At the r²SCAN level, Gd at the Bi position in Aurivillius-phase SrBi₂Ta₂O₉ (#36) (remark: this charge state isn't settled) shows a distance between Gd and its nearest neighbor O in the +4 charge state of 2.25 Å, an off-center distance of the Gd dopant, charge state +4 of 0.96 Å, a distance between Gd and its nearest neighbor O in the 0 charge state of 2.24 Å and an off-center distance of the Gd dopant, charge state 0 of 0.03 Å.